First-principles data

formula; system; functional; remark; result
cleavage of the Si–O bond in the Ga silicate model cluster SiF3-OGa(OH)2(H2O) by aqueous H3PO4; with 3 extra explicit water molecules and 1 M etchant, via an associative route; ωB97M-V/SMD//B3LYP-D4; "this method missed its lab check; includes the metal's uptake of water; the metal may hold too few waters; forms with a further bridge, which can be much lower, were left out"; "electronic energy of the pre-reaction complex with respect to the separated reactants -104.6 kJ/mol; TS1 electronic energy relative to the free reactants (Si-O bond forms) -73.1 kJ/mol; first-intermediate (adduct) electronic energy relative to the free reactants -100.9 kJ/mol; ΔE(TS2, 2 H transfers) relative to separated reactants -71.4 kJ/mol; electronic energy ΔE of intermediate 2 (adduct) referenced to the free reactants -94.9 kJ/mol; ΔE‡_elec (separated reactants → TS3, Si–O bond formation) -67.1 kJ/mol"
HF-mediated cleavage of the Si–N bond in the Si-rich SiN_x cluster Si(SiH3)3–NHSiH3 in aqueous solution; with 3 extra explicit water molecules and 1 M etchant, via an associative route; ωB97M-V/SMD//B3LYP-D4; this method missed its lab check; "electronic energy of the pre-reaction complex with respect to the separated reactants -26.2 kJ/mol; TS1 electronic energy relative to the free reactants (Si-F bond forms) -7.5 kJ/mol; electronic energy ΔE of the addition intermediate referenced to the free reactants -62.9 kJ/mol; electronic energy of the product complex relative to the isolated reactants -64.0 kJ/mol"
HF-induced splitting of Zr(OH)2F-OZr(OH)3 (ZrO2 model cluster) at its Zr–O bond with H3O⁺ as co-reactant under aqueous conditions; with 3 extra waters treated explicitly, 1 mol L⁻¹ preassembled etchant, metal first coordinates the incoming group; ωB97M-V/SMD//B3LYP-D4; "this method missed its lab check; includes the metal's uptake of water; the metal may hold too few waters; forms with a further bridge, which can be much lower, were left out"; "electronic energy of the pre-reaction complex with respect to the separated reactants -220.4 kJ/mol; ΔE(TS2, 2 H transfers) relative to separated reactants -215.2 kJ/mol; E_elec(TS3, Zr–O cleavage) − ΣE_elec(isolated reactants) -208.0 kJ/mol"
aqueous cleavage of the Ge-Ge bond of Ge(GeH3)2(OH)-GeH3 (a cluster model of germanium) by HF with H3O⁺; microsolvated by 3 additional H2O, c(preassociated etchant) = 1 mol/L, associative path; ωB97M-V/SMD//B3LYP-D4; this method missed its lab check; "electronic energy of the pre-reaction complex with respect to the separated reactants -60.5 kJ/mol; first-intermediate (adduct) electronic energy relative to the free reactants -62.9 kJ/mol; TS2 electronic energy referenced to the free reactants (Ge-Ge bond-breaking step) 73.5 kJ/mol; E_elec rel. to isolated reactants (2nd intermediate, bond broken, new group on centre) 76.2 kJ/mol; relative electronic energy of TS3 (transfer of 2 H, separated reactants = 0) 84.7 kJ/mol; electronic energy of the product complex relative to the isolated reactants -62.4 kJ/mol"
cleavage of the Hf–O bond by H3PO4 in water for the Hf(OH)3-OHf(OH)3 cluster model of HfO2; no additional explicit H2O molecules, 1 mol/L etchant, path in which the incoming group first binds to the metal; ωB97M-V/SMD//B3LYP-D4; "this method missed its lab check; includes the metal's uptake of water; the metal may hold too few waters; forms with a further bridge, which can be much lower, were left out"; "electronic energy of the pre-reaction complex with respect to the separated reactants -83.9 kJ/mol; TS1 electronic energy relative to the free reactants (Hf-O bond forms) -85.0 kJ/mol; relative electronic energy of IM1 with the bond uncleaved and a new non-water group on the metal center (separated reactants as zero) -95.1 kJ/mol; ΔE(TS2, H transfer) relative to separated reactants -93.6 kJ/mol; electronic energy of the second intermediate (bond intact, new non-water ligand on the metal) relative to separated reactants -144.5 kJ/mol; electronic energy of the third saddle point (H transfer) relative to the separated-reactant limit -109.8 kJ/mol"
Si-C bond breaking by F⁻ in the water-solvated Si(OH)3-CH3 cluster model of a low-dielectric-constant organosilicate; with 2 extra explicit water molecules and 1 M etchant, via an associative route; ωB97M-V/SMD//B3LYP-D4; this method missed its lab check; "electronic energy of the pre-reaction complex with respect to the separated reactants -65.8 kJ/mol; TS1 electronic energy relative to the free reactants (Si-F bond forms) -23.5 kJ/mol; electronic energy ΔE of the addition intermediate referenced to the free reactants -36.8 kJ/mol; electronic energy of the second transition state (Si–C bond breaking with hydrogen transfer) with respect to the isolated reactants 94.2 kJ/mol; electronic energy of the product complex relative to the isolated reactants -120.3 kJ/mol"
the aqueous cleavage of the Ge-Ge bond of GeH(GeH3)2-GeH3 (a cluster model of germanium) by HF with H3O⁺; 3 further explicit waters, etchant at 1 mol/L, its parts already together, dissociative path; ωB97M-V/SMD//B3LYP-D4; "this method missed its lab check; a structure keeps a stray imaginary mode"; electronic energy of the pre-reaction complex with respect to the separated reactants -27.2 kJ/mol
H3PO4-assisted hydrolysis of the Si–O bond in Si(CH3)2(OH)-OH (a low-k organosilicate cluster model) in aqueous solution; 3 more waters included explicitly, 1 mol dm⁻³ etchant, proceeds directly with no adduct; ωB97M-V/SMD//B3LYP-D4; this method missed its lab check; "electronic energy of the pre-reaction complex with respect to the separated reactants -51.1 kJ/mol; electronic energy of the transition state relative to the separated reactants (Si-O forms, Si-O breaks and H transfer) 24.0 kJ/mol; electronic energy of the product complex relative to the isolated reactants -47.3 kJ/mol"